Simulation summary

Compound & Case & Theory & Remark & Classical capture barrier from the configuration-coordinate curves (hole capture at charge 0) [eV] & Marcus capture barrier (hole capture at charge 0) [eV] \\
\hline
zinc-blende SiGe & Ta on the Si site (Ta_Si), ordered-alloy cell, spin magnetization 0 μB with defect charge +1 and 1 μB with defect charge 0, defect charge +1 taken in a metastable atomic arrangement & HISS & such barriers missed their lab check, and real ones can be far lower & 0.15 & 0.15 \\